| Compound | Symmetry | Case | Functional | Remark | Result |
|---|---|---|---|---|---|
| SiClF3 on (110)-oriented tetragonal MoSi2 with a mixed Mo/Si terminating layer | - | - | detailed balance with unit sticking on r2SCAN+rVV10//rev-vdW-DF2 | the same calculation in rev-vdW-DF2 missed its lab check on binding energies | log10 of the desorption rate constant in s⁻¹ (200 °C) 10.8; log10 of the desorption rate constant in s⁻¹ (300 °C) 11.6; log10 of the desorption rate constant in s⁻¹ (400 °C) 12.1 |
| monoclinic hafnium oxide | P2_1/c, no. 14 | hydrogen-on-oxygen substitution (HO), O_3c site, defect charge +1, N_def = 1×10²⁰ cm⁻³, scattering by carriers omitted | PBEsol (partly with r2SCAN force constants) + T-matrix and Boltzmann transport | the same calculation in r2SCAN missed its lab check on dopants that give free carriers; the defect's scattering is probably a little low; the host's anharmonic force constants fit less well than usual | mean phonon-defect scattering rate from the force-constant change alone (1.5 THz) 1.1 ns⁻¹; mean phonon-defect scattering rate from the force-constant change alone (2 THz) 4.2 ns⁻¹; mean phonon-defect scattering rate from the force-constant change alone (3 THz) 18 ns⁻¹; mean phonon-defect scattering rate from the force-constant change alone (4 THz) 27 ns⁻¹; mean phonon-defect scattering rate from the force-constant change alone (6 THz) 53 ns⁻¹; mean phonon-defect scattering rate from the force-constant change alone (8 THz) 81 ns⁻¹ |
| NH3-assisted hydrolysis of the Ge–Si bond in the SiGe cluster model Ge(SiH3)(OH)2-SiH3 in aqueous solution | - | associative pathway, 3 additional explicit waters, etchant concentration 1 mol/L | B3LYP-D4/C-PCM | this method missed its lab check; ωB97M-V's barriers for Ge and SiGe are far above those from measured etch rates | Gibbs energy rise at 25 °C (between the two points that set ωB97M-V's barrier) 110.2 kJ/mol |
| amorphous InGaZnO4 | - | O atom (bonded to 2 In and 1 Ga at 1.91 to 2.10 Å), defect-free, quenched sample 1 | r2SCAN with semicore states | such values missed their lab check; a learned potential made the glass | quadrupole coupling C_Q of ¹⁷O 4.96 MHz |
| unsupported (001) nanosheet comprising 4 cationic layers of m-Hf0.5Zr0.5O2 (P21/c) | - | Hf/Zr in alternate layers, double-sided adsorption, 2 H2O per side, cell area 27 Å² | r2SCAN+rVV10 | not checked against measurements; sensitive to the arrangement of H | mean bond length of O bound to 2 cations (at the face with the lower vacuum level) 2.04 Å; mean Bader charge of O bound to 2 cations (at the face with the lower vacuum level) -1.28 e; mean bond length of O bound to 3 cations (at the face with the lower vacuum level) 2.10 Å; mean Bader charge of O bound to 3 cations (at the face with the lower vacuum level) -1.31 e; mean bond length of O bound to 4 cations (at the face with the lower vacuum level) 2.21 Å; mean Bader charge of O bound to 4 cations (at the face with the lower vacuum level) -1.35 e |
| c-C5* → CCCCC* step on the Rh (211) facet | - | ring-C5: a ring of bare carbon atoms | rev-vdW-DF2 | - | C-C distance in the transition state (breaking bond) 1.86 Å; magnitude of the transition state's imaginary frequency (rigid slab) 603 cm-1; net Bader charge on the adsorbate in the transition state -1.02 e; zero-point correction to the forward barrier -0.08 eV |
| I2 adsorbed on α-cristobalite SiO2(101) with 4.9 single silanols per nm² | - | coverage 0.61 per nm², intact | RPBE-D3//r2SCAN+rVV10 | the same calculation in r2SCAN+rVV10 missed its lab check | adsorption energy (negative if bound) -0.39 eV |
| diamond cubic Si | Fd-3m | interstitial Mo | DFT-HSE06 | - | distance from the Mo atom to its nearest neighbour, Si (charge +1) 2.40 Å; distance from the Mo atom to its nearest neighbour, Si (charge 0) 2.40 Å |
| InAl7N8 | Cm | W on In's site, an ordered alloy | DD-RSH-CAM | spin-orbit coupling matters here, and is left out; less sure for a partly filled d or f shell | transition level above valence band (+3/+2) 2.10 eV; transition level below conduction band (+3/+2) 3.13 eV; transition level above valence band (+2/+1) 2.68 eV; transition level below conduction band (+2/+1) 2.54 eV; transition level above valence band (+1/0) 4.32 eV; transition level below conduction band (+1/0) 0.91 eV |
| amorphous MoO3 surface bearing 4.1 OH groups per square nanometer, a model of the native oxide on Mo metal | - | reaction hexyne → C6H10* (in which its C bonds to the surface's O; hexyne = 3-hexyne), in-plane cell area 1.46 nm², pressure of the gas 10 Pa | transition-state theory on HSE06-D3(BJ)//r2SCAN+rVV10 | r2SCAN+rVV10 missed its lab check on sticking probabilities; one patch of a glass that a learned potential made; the path was followed in a higher electronic state; with estimated vibrations | log10 of the net rate per site in s⁻¹, ignoring competing reactions (150 °C) -9.3; log10 of the net rate per site in s⁻¹, ignoring competing reactions (250 °C) -7.7; log10 of the net rate per site in s⁻¹, ignoring competing reactions (350 °C) -6.5; log10 of the net rate per site in s⁻¹, ignoring competing reactions (450 °C) -5.7 |
| the aqueous cleavage of the Si-N bond of Si(NH2)(OH)2-N(SiH3)2 (a cluster model of silicon nitride) by H3PO4 | - | 3 further explicit waters, etchant at 1 mol/L, associative path | PBE0-D3(BJ)/SMD//B3LYP-D4 | this method missed its lab check | Gibbs energy of the reactant complex relative to the separated reactants (25 °C) -17.6 kJ/mol; Gibbs energy of the first transition state relative to the separated reactants (Si-O forms, 25 °C) -1.9 kJ/mol; Gibbs energy of the first intermediate relative to the separated reactants (adduct, 25 °C) -23.2 kJ/mol; Gibbs energy of the second transition state relative to the separated reactants (H transfer, 25 °C) 16.2 kJ/mol; Gibbs energy of the second intermediate relative to the separated reactants (adduct, 25 °C) -8.7 kJ/mol; Gibbs energy of the third transition state relative to the separated reactants (Si-N breaks, 25 °C) 3.1 kJ/mol |
| fragmentation of an isolated InH3(PH3) molecule into InH3⁻ and PH3 upon electron attachment | - | - | PBE0-D3(BJ)//ωB97X-D3(BJ) | not checked against measurements | thermochemical threshold energy at 0 K -0.15 eV |
| a regular Si-O bond near the interface of amorphous HfO2 on amorphous SiO2 | - | 1.3 Å into the amorphous SiO2 from interface 1, total charge 0, reaction: Si-O + a free H atom → Si• + H-O | DFT-HSE06 | one path at one site in one model; the bonds that change differ from those named; the path may cross electronic states; an end point may not be fully relaxed; more than one step, with one saddle converged; not checked against measurements | forward barrier 1.87 eV |
| displacement of 3 H2O from [Fe(C2H5NO2)(OH)(H2O)4]²⁺(aq) by C2H4NO2⁻(aq) to form [Fe(C2H4NO2)2(H2O)2]⁺(aq) | - | ligand, in any protonation state: glycinate | r2SCAN-D4/SMD//B3LYP-D4 with 12 explicit outer waters | the same calculation in ωB97M-V/SMD missed its lab check; the method's mean absolute error on like measurements is 1.9 log units | log10 of the binding constant at 25 °C 6.2 |
| a (110) superlattice of rutile TiO2 and GeO2 | - | 1 and 1 cation planes in turn, stress-free | DFT-PBEsol | not checked against measurements | energy relative to 0.5 rutile TiO2 + 0.5 rutile GeO2 23.2 meV per formula unit |
| gaseous La(tBu)Cl2⁻ | - | doublet, anion of: (tert-butyl)dichlorolanthanum | ωB97X-D3(BJ) | - | La-C distance (center to ligand) 2.480 Å; La-Cl distance (center to ligand) 2.687 Å; C-La-Cl angle 107 degrees; Cl-La-Cl angle 117 degrees |